wurtzite gallium mononitride (P6₃mc), Os_Ga center, charge +2, spin 1/2, about Cs symmetry, nucleus: Ga with 4 N at 1.92 to 2.03 Å, 3.29 Å from the atom with the most spin, mean of 2 alike by DD-PBE0 on HSE06 geometries (remark: the isotropic part lacks core polarization) → Fermi contact term for ⁶⁹Ga 32.8 MHz, dipolar hyperfine coupling T(⁶⁹Ga) (A∥ = A_iso + 2T) 4.63 MHz
aqueous cleavage of the Si-Si bond of Si(OH)2-Si on an edge of a ten-atom cage cut from silicon and capped with H, as on a (100) face (a cluster model of silicon) by acid hydrolysis with H3O⁺, 3 extra explicit H2O, [etchant] = 1 M, direct route, no adduct by ωB97M-V/SMD//B3LYP-D4 (remark: this method missed its lab check; the change with temperature is unreliable; probably too high, as the hydronium must stay beside the bond) → activation free energy at 80 °C (largest rise from the reactants or any earlier minimum) 133.1 kJ/mol, log10 k (Eyring, per bond, k in s⁻¹, 80 °C, 1 M etchant) -6.8, activation free energy at 160 °C (largest rise from the reactants or any earlier minimum) 151.8 kJ/mol, log10 k (Eyring, per bond, k in s⁻¹, 160 °C, 1 M etchant) -5.4